DFT results

Formula; System; Theory; Remark; Vertical level above valence band of amorphous InGa3Zn2O8 (charge +1 to 0) [eV]; Relaxation energy after the vertical transition (charge +1 to 0) [eV]; Mass-weighted displacement ΔQ between the charge states (+1/0) [amu^½ Å]
In replacing Al near the interface of an amorphous Al₂O₃ layer on amorphous InGa₃Zn₂O₈; layer: amorphous Al₂O₃, distance from interface 2: 2.3 Å, bonded atoms: 4 O; hybrid DFT (HSE06); "one site in one model; a metastable level; this method missed its lab check; includes rebonding"; 3.03; 1.92; 8.6